Formula  Space group  Case  Functional  Theoretical bandgap [eV]
tetragonal RuRh2NiAl4 (1 1 0)  P4mm, No. 99  slab thickness = 8.4 Å  HSE06  0.00
orthorhombic Pb8Sn2SeS5Te4  Amm2, No. 38  -  HSE06  0.84
Nb2VGe6  C222  -  HSE12s  0.00
BaCa2Au2  Cmc21  -  HSE03+SOC  0.00
trigonal GaAl2N2P (11-20)  P3m1, No. 156  slab thickness = 5.0 Å  r²SCAN+D3(BJ)  1.26
orthorhombic Mo2Si3C5  Imm2, No. 44  -  PBEsol+DMFT  0.00
monoclinic MgCdSe2 (0 1 0)  Cm, No. 8  slab thickness = 6.4 Å  r2SCAN  2.54
V2AuS4  Imm2  (110) surface, 15.3 Å film  HSE12s  0.00